Computed values

cubic In₂O₃ (space group Ia-3) in which Ta replaces 1.56% of the In atoms (4.8×10²⁰ cm⁻³) (uncharged dopants in a regular array, each next to 6 oxygen atoms, r2SCAN lattice as before doping, point symmetry 2 at the dopant, SOC ignored) was studied in TASK on r2SCAN geometries (remark: not checked against measurements; another form is close in energy, and other methods may prefer it), where its ⟨E⟩ − E_VBM of the lowest Ta d conduction-band level equals 4.66 eV, its low-energy edge of the lowest tantalum d level in the conduction band above the valence-band edge equals 4.51 eV, its upper band edge of the lowest Ta d-like conduction-band state above the valence band maximum equals 4.98 eV, its lowest CB Ta d level occupation equals 0.0 % and its percentage of the lowest Ta d level in the conduction band residing on Ta equals 46 %.